Calculated properties

I4/mcm RbN3(112) on P63/mmc SrCuAs(10-12) was studied in r2SCAN+rVV10, where its ideal work of separation equals 0.723 J/m2, its minimum interfacial distance equals 2.25 Å and its interface dipole barrier equals -1.75 eV.